Computed values

UPdSb2 (P4/nmm) | HSE06 | D(E) averaged from about 0.4 eV below to about 0.4 eV above E_F 0.490 states/eV per atom | maximum local spin moment 2.507 μB
BaAu₄Sb₂ (R3̄m, rhombohedral) | r2SCAN | ΔH_f -0.4 eV/atom
Ir₂Co₈NiRh (C2, monoclinic) | MS-B86bl | calculated E_g 0.0 eV
MnFe8Pt3 (Pmmm) | PBEsol (remark: not the ground state; without LO-TO splitting) | maximum zone-center phonon frequency (no LO-TO splitting) 293 1/cm
CoFe₃N₄ (Pc, monoclinic) | PBEsol+DMFT | largest persistent d-electron local moment in the paramagnet 0.288 μB | largest instantaneous d-shell magnetic moment 1.861 μB | quasiparticle mass renormalisation 1.403
SO2 (Cc) | HSE06+D3 | density 1.751 g/cm³ | mean nearest-neighbor separation 1.423 Å | a-axis lattice constant 8.518 Å | b-axis lattice constant 14.90 Å | lattice constant c 4.207 Å | conventional unit cell angle β 114.5 deg [measured: SO2 (phase not stated): density 1.928 g/cm³ (82 K)]
Mg₄SSe₃ (Pmm2, orthorhombic) | PBEsol (remark: doubtful) | m_h* (harmonic average over directions) 0.902 m_0
Mg₄Pd₃Zn (R3̄m, rhombohedral) | optB86b-vdW (remark: doubtful: it includes the strain energy of another functional's geometry) | ΔH_f -0.6 eV/atom